Calculated properties

Q: What does rev-vdW-DF2 give for adsorbed C atom on Br-precovered Mo(110), Br precoverage 6.2 × 10¹⁴ cm⁻² (1.12 nm² cell)?
A: The minimum adsorbate–surface C–Mo distance is 1.99 Å.